DFT results

- the reaction Ru(CH2CHCHCH2)(CO)3* → Ru(CH2CHCHCH2)(CO)2* + CO* on Ru(0001) precovered with 7.5 NH per nm², 1.59 nm² cell: rev-vdW-DF2 (remark: this method missed its lab check on clean surfaces' barriers; the layer has a lower arrangement that the search missed; it binds differently on the clean surface) energy of the transition state less that on the clean surface, both relative to the gas 0.88 eV
- reaction Rh(C2H4)2(acac)* → Rh(CH3C(O)CHC(CH2)O)(C2H4)2* + H* on Rh(111) precovered with 5.7 NH per nm², 1.57 nm² cell, acac: acetylacetonate: rev-vdW-DF2 (remark: this method missed its lab check on clean surfaces' barriers; the barrier may be far too high, as the path may not begin at the reactant's lowest pose; it binds differently on the clean surface) energy of the transition state less that on the clean surface, both relative to the gas 2.03 eV
- reaction HCOOH* → HCO* + OH* on Mo(110) precovered with 1.1 PhMe per nm², 1.75 nm² surface supercell: r2SCAN+rVV10//rev-vdW-DF2 (remark: the same calculation in rev-vdW-DF2 missed its lab check on clean surfaces' barriers; the clean surface's cell may differ in width) energy of the transition state less that on the clean surface, both relative to the gas 0.05 eV